When monoclinic TlCdB5O10 (P21/c) is calculated with r2SCAN meta-GGA, the shear modulus is 57 GPa and the Young's modulus is 147 GPa. When ilmenite-type NaNbO3 (R-3) is calculated with r2SCAN, of the electrons alone, at long wavelengths, the refractive index is 1.935 and the birefringence is 0.385. When orthorhombic ordered K0.75Na0.25C6 (Pmm2) is calculated with r2SCAN meta-GGA, the formation energy is -0.03 eV per atom. When tetragonal Ba2CuInO3Te (P4/nmm) is calculated with HSE06 hybrid DFT, the volume is 19.6 Å³ per atom. When orthorhombic K6SeS2 (Immm) is calculated with r2SCAN meta-GGA, the net magnetic moment is 0.00 μB per atom. We ran r2SCAN meta-GGA on L11 NiCu and found that its bulk modulus is 194 GPa. We ran r2SCAN+U on rhombohedral Ca3MoO6 (R-3c) and found that its formation energy is -2.87 eV per atom. We ran r2SCAN meta-GGA on Sr2Ti2Sb2OF2 (I4/mmm) and found that its shear modulus is 44 GPa and its Young's modulus is 110 GPa. When Ti9Cd2Tl2Al2C5 (P3m1) is calculated with r2SCAN+rVV10, the volume is 14.8 Å³ per atom. We ran r2SCAN+rVV10 on a (010) slab of orthorhombic ordered NaTa0.5Nb0.5Te2 (Pmmn) (remark: may be polar) and found that its surface energy is 0.84 J/m². We ran r2SCAN+U on rhombohedral Mn4O7 (R-3) and found that its largest atomic moment is 4.01 μB, its magnetisation is 0.00 T and its lead of parallel spins over the best other order is -10.5 meV per magnetic atom. We ran RPBE on a (10-10) slab of hexagonal Pd3Tl (P63/mmc) and found that its adsorption energy of O by RPBE is 1.97 eV, its adsorption energy of OH by RPBE is 1.04 eV and its adsorption energy of O less that of OH by RPBE is 0.93 eV. When hexagonal CaNiO3 (P6322) is calculated with r2SCAN+U, the density is 4.00 g/cm³ and the energy above competing phases is 11 meV/atom. We ran r2SCAN, against HSE06's band edges on interstitial hydrogen in orthorhombic RbAlTiO4 (Pna21) and found that its defect's donor level, below the conduction-band bottom is 1.64 eV, its defect's acceptor level, above the valence-band top is 4.51 eV, its defect's deepest level, from the nearer band edge is 1.64 eV and its formation energy of interstitial H⁺ at the valence-band top, from H2 gas is -2.35 eV. When cubic tristrontium silicate (Pa-3) is calculated with DFT (PBEsol), the shear modulus is 44 GPa and the Young's modulus is 115 GPa. When a (101) slab of tetragonal Ti4PdZnGa10 (P4/mmm) is calculated with RPBE, the adsorption energy of H by RPBE is -0.09 eV.